Computed values

Crystal & Space group & Case & Method & Remark & Highest zone-center phonon frequency [cm-1] \\
\hline
CdHgBr$_2$I$_2$ & P-4m2 & - & PET-OMAD-S+D3(BJ) (machine-learned potential) & without LO-TO splitting & 175 \\
Co$_2$RuNi & Cmmm & - & MACE-MPA-0 (machine-learned potential) & without LO-TO splitting & 223 \\
MgCdZnSe3 & P3m1 & - & PET-OMAD-S (machine-learned potential) & without LO-TO splitting & 294 \\
ZnPbSi & P63/mmc & - & MACE-MPA-0 (machine-learned potential) & without LO-TO splitting & 151 \\
Mo$_2$SeTe$_3$ & P3m1 & +2% [0001] uniaxial strain & rVV10 & without LO-TO splitting & 295 \\
Y$_2$Sc$_3$N$_5$ & I4/mmm & - & PBEsol & without LO-TO splitting & 622 \\
KAl$_2$Ga & F-43m & - & PBEsol & without LO-TO splitting & 232 \\
B$_2$NP & P3m1 & - & PBEsol & without LO-TO splitting & 970 \\
Ru3Mo2NiCu2 & C222 & - & PET-OMat-S (machine-learned potential) & without LO-TO splitting & 240 \\
FeCo$_2$Pd & Pmm2 & - & EAM (force field) & without LO-TO splitting & 280 \\
MoS2 & - & sheet, +3% uniaxial strain along a shortest lattice vector & PBEsol & without LO-TO splitting & 467 \\
magnesium tin nitride & P3m1 & - & PBEsol & without LO-TO splitting & 658 \\
In$_2$GaP$_3$ & Imm2 & uniaxial ε_[001] = -2.4%, ε$_⊥$ = 0 & PBEsol & without LO-TO splitting & 372 \\
SnSe2 & - & sheet, +3% biaxial strain in its plane & PBEsol & without LO-TO splitting & 245 \\
cadmium selenide & P6$_3$/mmc & - & r2SCAN & without LO-TO splitting & 163 \\
Ba2CaTi3O9 & P4/mmm & - & SevenNet-0 (machine-learned potential) & without LO-TO splitting & 784 \\
Al$_2$PSb & R3m & - & PBE & without LO-TO splitting & 405 \\
NiAg$_2$Zn & P4/mmm & - & MACE-MPA-0 (machine-learned potential) & without LO-TO splitting & 186 \\
NiFI & - & 2D sheet & WC & without LO-TO splitting & 300 \\
GeSnO4 & P21/c & +0.8% biaxial strain in the (001) plane & PBE & without LO-TO splitting & 728 \\
LaAu & Cmcm & (001) biaxial strain, ε = +0.5% & r2SCAN & without LO-TO splitting & 120 \\
TaVN$_2$ & Cm & - & MACE-MPA-0 (machine-learned potential) & doubtful: it relaxed to a cell whose proportions differ from the given one's by over 8%; without LO-TO splitting & 525 \\
InGaS$_2$ & P-6m2 & (0001) biaxial strain, ε = +1.5% & PBE+D3(BJ) & without LO-TO splitting & 323 \\
dicesium trisulfide & Cmc2$_1$ & - & PBEsol & without LO-TO splitting & 460 \\